Computed values

Crystal; Case; Method; Remark; Result
cyclo[CH2CH2CH2CHCH]* → cyclo[CH2CH2CHCHCH]* + H* on Mo(111); -; optB88-vdW//rev-vdW-DF2; the same calculation in rev-vdW-DF2 missed its lab check; "forward barrier E_a,fwd, referenced to the adsorbed reactant 0.34 eV; transition-state energy referenced to the vapor-phase reactant -1.30 eV"
transfer of one hydrogen atom from adsorbed Mo(NH2)Br2 to the Mo/N-terminated β-Mo2N(001) surface to leave adsorbed Mo(NH)Br2; -; r²SCAN+rVV10//rev-vdW-DF2; the same calculation in rev-vdW-DF2 missed its lab check; forward barrier E_a,fwd, referenced to the adsorbed reactant 1.61 eV
reaction NH3* → NH2* + H* on Ru(0001) precovered with 1.3 dmbd per nm²; 1.59 nm² cell, dmbd: 2,3-dimethylbutadiene; rev-vdW-DF2; this method missed its lab check on clean surfaces' barriers; "forward barrier E_a,fwd, referenced to the adsorbed reactant 1.19 eV; reverse E_a relative to isolated adsorbed products 1.39 eV"
AlCl2(ads) → AlCl(ads) + Cl(ads) on the W(110) surface; -; optB88-vdW//rev-vdW-DF2; "the same calculation in rev-vdW-DF2 missed its lab check; a pose with a barely broken bond is lower"; forward barrier E_a,fwd, referenced to the adsorbed reactant 0.02 eV
SiIN(C(CH3)(NCH3))(CH3)* → Me-amd* + SiI* on the Ni/Si-terminated NiSi(111) surface; Me-amd: N,N'-dimethylacetamidinate; rev-vdW-DF2; "this method missed its lab check; the surface itself rearranges; a lower path, on which other bonds change too, may exist"; forward barrier E_a,fwd, referenced to the adsorbed reactant 0.49 eV
the reaction NH3* → NH2* + H* on Rh(111) precovered with 1.3 acac per nm²; 1.57 nm² cell, acac: acetylacetonate; rev-vdW-DF2; this method missed its lab check on clean surfaces' barriers; "forward barrier E_a,fwd, referenced to the adsorbed reactant 1.42 eV; reverse E_a relative to isolated adsorbed products 1.15 eV"
the reaction CCHCCHCO* → CHCCHC* + CO* on Ni(111); -; RPBE//rev-vdW-DF2; -; forward barrier E_a,fwd, referenced to the adsorbed reactant 0.63 eV
breakdown of CHNH already adsorbed on Al/Ni-terminated NiAl(110) into CH* and NH*; -; r²SCAN+rVV10//rev-vdW-DF2; the same calculation in rev-vdW-DF2 missed its lab check; forward barrier E_a,fwd, referenced to the adsorbed reactant 0.91 eV
cyclo[C(CHCH3)CCHCHCH](ads) → cyclo[C(CHCH3)CCCHCH](ads) + H(ads) over Si-terminated NiSi2 (111); -; rev-vdW-DF2; this method missed its lab check; forward barrier E_a,fwd, referenced to the adsorbed reactant 1.45 eV
reaction Ti(CH3NCH2)(N(CH3)2)* → Ti(N(CH3)2)* + CH3NCH2* on Si-terminated C54-TiSi2(111); -; r²SCAN+rVV10//rev-vdW-DF2; the same calculation in rev-vdW-DF2 missed its lab check; forward barrier E_a,fwd, referenced to the adsorbed reactant 0.83 eV
the reaction SiH2* → SiH* + H* on Si-terminated CoSi2(111); -; RPBE//rev-vdW-DF2; -; forward barrier E_a,fwd, referenced to the adsorbed reactant 0.91 eV
reaction Ta(N(CH3)2)4(NH2)* → Ta(N(CH3)2)4(NH)* + H* on N-terminated ε-TaN(10-11); -; r²SCAN+rVV10//rev-vdW-DF2; the same calculation in rev-vdW-DF2 missed its lab check; forward barrier E_a,fwd, referenced to the adsorbed reactant 0.71 eV
reaction IrCp(CO)* → Ir(CO)* + (Cp)* on Ir(111); -; rev-vdW-DF2; this method missed its lab check; forward barrier E_a,fwd, referenced to the adsorbed reactant 0.52 eV
CH2CHCCH(ads) → CH2CHCC(ads) + H(ads) on the Cu(111) surface; -; rev-vdW-DF2; this method missed its lab check; "forward barrier E_a,fwd, referenced to the adsorbed reactant 1.51 eV; transition-state energy referenced to the vapor-phase reactant 0.08 eV"
cobalt–ligand bond scission Co(CH3CH(CH2)NC(CH3)NCH(CH3)CH3)* → Co* + CH3CH(CH2)NC(CH3)NCH(CH3)CH3* on Al/Co-terminated CoAl(110); -; r²SCAN+rVV10//rev-vdW-DF2; "the same calculation in rev-vdW-DF2 missed its lab check; the energy of spin polarization is rev-vdW-DF2's; the program warned about an electronic state; may be too high, as its change with spin is borrowed; the barrier may be far too high, as the path may not begin at the reactant's lowest pose; DFT didn't follow the whole path; the slab's lower magnetic state isn't used"; forward barrier E_a,fwd, referenced to the adsorbed reactant 0.79 eV
Ru–O bond cleavage in adsorbed RuO, leaving Ru* and O*, on RuAl(100) with Al termination; -; r²SCAN+rVV10//rev-vdW-DF2; "the same calculation in rev-vdW-DF2 missed its lab check; the program warned about an electronic state"; forward barrier E_a,fwd, referenced to the adsorbed reactant 0.56 eV